DFT results

We ran r²SCAN+rVV10 on rev-vdW-DF2 geometries on an ordered monolayer of C6H6O (R-OH → RO* + ½ H2, R = phenyl) on Ag(111) (clean surface) (molecular coverage 4.63 nm⁻², 2 per periodic cell) (remark: this kind of calculation missed its lab check; such changes were mostly too negative) and found that its overlayer-induced change in work function ΔW is 0.01 eV.
When atomic Si on the Nb(110) surface (1.6 Si atoms/nm², most stable site) is calculated with rev-vdW-DF2 (remark: this method missed its lab check on pure metals), the ΔE_ads(Si) with respect to solid Si, exothermic negative is -0.42 eV.